tetragonal tungsten disilicide (WSi2) [I4/mmm], unsupported 0.39-nm-thick nanosheet with (001) faces, made, 3-atomic-layer slab, both surfaces Si-terminated, unrelaxed spacing of 1.29 Å to the subsurface W layer, T = 300 K, transport along [110]
functional: RPBE on rescaled r2SCAN geometries
remark: not checked against measurements; a lower magnetic state may have been missed
ballistic conductance per unit width at E − EF = -0.2 eV: 7.11 G₀/nm
ballistic conductance per unit width at E − EF = -0.1 eV: 7.53 G₀/nm
ballistic conductance per unit width at E − EF = +0.1 eV: 7.06 G₀/nm
ballistic conductance per unit width at E − EF = +0.2 eV: 7.17 G₀/nm

a-InGaZnO (In:Ga:Zn = 2:2:1), O atom (bonded to 2 In, 1 Ga and 1 Zn at 2.03 to 2.13 Å), pristine, quenched model 6
functional: DFT (r2SCAN)
remark: such values missed their lab check; a learned potential made the glass; the sign means little, as η is near 1
NQCC C_Q for ¹⁷O: -2.45 MHz
quadrupolar asymmetry: 0.91

antipolar orthorhombic (Pbca) HfO2 with La on 6.25% of the cation sites, Al on 6.25% of the cation sites and compensating vacancies on 3.12% of the O sites, stress-free, one quasi-random Hf28La2Al2O62 cell
functional: DFT (r2SCAN)
remark: not checked against measurements; the polar phase is strongly distorted
relative energy with respect to the ferroelectric Pca2_1 phase: -3.7 meV per formula unit

a vacancy of O at the head-to-tail 90° domain wall on (011) in polar orthorhombic (Pca21) HfO2, a twin that exchanges b and c, by the operation (a,c,b), charge 0, defect at (0.25, 0.75, 0.75) of the non-polar parent's cell, 3-fold O site, one defect per 74 Å² of wall, wall moving with oxygen staying in its cation tetrahedron
functional: PBEsol on r2SCAN+rVV10 geometries
remark: not checked against measurements; the wall slides freely from some places
overall energy barrier for the domain wall to pass the defect, easier direction: 0.328 eV
Ea for domain-wall motion past the defect (overall, hard direction): 0.330 eV

cubic tantalum (Ta) [Im-3m], freestanding 0.79-nm-diameter nanowire oriented along the [100] direction, 9 atoms in one repeat length
functional: DFT (r2SCAN)
remark: magnetic here, unlike the bulk, perhaps spuriously
average change in bond distances from the unrelaxed bulk cut to the optimized geometry: -3.3 %
maximum internuclear distance across the wire: 6.1 angstrom

a-InGaZnO (In:Ga:Zn = 2:1:1), O atom (bonded to 2 In and 1 Ga; 2.98 Å from the defect) at an O vacancy holding one H (charge -1; as H on metal; the missing O was bonded to 3 In and 1 Zn; nearest metals Zn at 1.8 Å, In at 2.2 Å, In at 2.7 Å, In at 2.8 Å and In at 3.4 Å)
functional: DFT (r2SCAN)
remark: such values missed their lab check; a learned potential made the glass; it may ionize in a larger cell; metals trap two of the electrons, and in HSE06 such forms are almost never as stable as charge +1
NQCC C_Q for ¹⁷O: 4.87 MHz
quadrupolar asymmetry: 0.09

vapor-phase elimination of atomic Br from TaCl3Br to give TaCl3
functional: r2SCAN-D4//ωB97X-D3(BJ)
remark: not checked against measurements; a ground state's spin is unsure
bond strength (BDE, 0 K): 3.80 eV

reconstructed fluorinated rutile TiO2(110) surface bearing both bridging and terminal F, with 5.2 HF adsorbed per nm², removal of one surface atom as H2O(g), cell area 1.15 nm²
functional: rev-vdW-DF2//r2SCAN+rVV10
remark: not checked against measurements; a rebuilt layer, which a real surface needn't reach; an upper bound; sensitive to the slab's thickness
ΔE_rem (minimum over sites found, any ligands supplied by the surface): 1.12 eV

gaseous GaCl2(NSi2H6)⁻, doublet, anion of: dichloro(disilylamido)gallium
functional: ωB97X-D3(BJ)
Ga–Cl distance (center to ligand): 2.259 angstrom
Ga–N interatomic distance: 1.929 angstrom
Cl–Ga–Cl angle: 109 deg
min ∠Cl-Ga-N: 104 deg
maximum Cl-Ga-N angle: 105 deg

a-InGaZnO4 model prepared by cooling at 270 K/ps, O atom (neighbours Ga at 1.83 Å (which has 4 O), Ga at 1.85 Å (4 O), In at 2.30 Å (3 O); 2.96 Å from the defect) at an O vacancy holding one H (charge -1; as H on metal; the missing O was bonded to 2 In and 1 Zn; nearest metals In at 1.9 Å, In at 2.0 Å, In at 2.6 Å, Ga at 3.2 Å and Ga at 3.3 Å)
functional: DFT (r2SCAN)
remark: not checked against measurements; a learned potential made the glass; metals trap two of the electrons, and in HSE06 such forms are almost never as stable as charge +1; includes a lasting rearrangement of the glass; without the cell's charged background, about 0.2 eV higher per unit of positive charge; with the core hole its sign may differ
initial-state O 1s core-level binding energy shift relative to the O average in the defect-free film: 0.19 eV
initial-state ΔBE(O 1s) vs. the same atom without the defect: 0.47 eV

C36 TiCr2 [P63/mmc], r2SCAN structure
functional: r2SCAN + Boltzmann transport with a constant mean free path
remark: this method missed its lab check; the mean Hall coefficient's sign depends on the scattering that is assumed; the bands' parts of the mean Hall coefficient nearly cancel, so unequal scattering could change even its sign
ordinary low-field Hall coefficient RH for B ∥ a at 295 K (negative for electrons): -2.65 ×10⁻¹⁰ m³/C
RH (ordinary, B → 0, B ∥ c, T = 295 K, negative if electron-like): 3.96 ×10⁻¹⁰ m³/C
ordinary RH at 295 K (low-field limit, directional average, negative if electron-like): -0.447 ×10⁻¹⁰ m³/C

clean GaN(10-10) slab, C atom (bonded to 2 H, O and C) of intact adsorbed EtOH, at a coverage of 1.01/nm²
functional: r2SCAN on r2SCAN+rVV10 geometries
remark: at best metastable, as a reacted form is lower
ground-state Bader charge of C: 0.52 e
Bader charge on C in the core-hole state, including the charge of the hole: -0.59 e
change in adsorbate Bader electron population from the ground state to the core-hole state (overestimates electron transfer): 0.18

wurtzite AlN doped with 33.3% Sc on the cation sites, (0001) film, -1% biaxial strain, Al32Sc16N48 SQS cell, homogeneous polarization switching via the h-BN-like structure
functional: r2SCAN+rVV10
remark: this method missed its lab check; real films switch at far lower fields
forward intrinsic coercive field (maximum-slope estimate from the switching path): 26.8 MV/cm
intrinsic switching field from the maximum slope of the energy path, backward: 26.7 MV/cm

aqueous equilibrium [VO2F2]⁻ + HF + H2O ⇌ [VOF3(OH)(H2O)]⁻
functional: ωB97M-V/SMD//B3LYP-D4 with no outer waters
remark: not checked against measurements, and ωB97M-V/SMD's mean absolute error on binding constants is 8.1 log units
base-10 logarithm of the equilibrium constant at 25 °C: -1.2
standard Gibbs energy of reaction (ΔrG°) at 25 °C: 7.0 kJ mol⁻¹

amorphous In-Ga-Zn oxide (In:Ga:Zn = 1:3:2), O atom (bonded to 1 Ga and 2 Zn at 1.85 to 1.94 Å), defect-free, quenched sample 3
functional: r2SCAN with semicore states
remark: such values missed their lab check; a learned potential made the glass
NQCC C_Q for ¹⁷O: 5.03 MHz

Bi on Se's site in free-standing monolayer SnSe (puckered)
functional: r2SCAN+rVV10 + spin-orbit coupling
remark: such values missed their lab check
(0/+) thermodynamic transition level above the valence band edge: 0.22 eV
(0/+) thermodynamic transition level below the conduction band edge: 1.08 eV
Fermi-level position of the +1/0 charge-state transition, with the vacuum level as zero: -4.42 eV
(-/0) thermodynamic transition level above the valence band edge: 0.58 eV
(-/0) thermodynamic transition level below the conduction band edge: 0.72 eV
Fermi-level position of the 0/-1 charge-state transition, with the vacuum level as zero: -4.07 eV